Simulation summary

[r2SCAN] rock-salt titanium carbide, isolated Mo solute atom (remark: it replaces Ti; with a chemical potential of -1.96 eV for the replaced atom): solution energy E_sol (elemental solute reference) = -0.65 eV
[r2SCAN] Heusler Co2MnGa in Fm-3m, dilute Si solute (remark: it replaces Ga; with a chemical potential of -0.43 eV for the replaced atom): solution energy E_sol (elemental solute reference) = -1.61 eV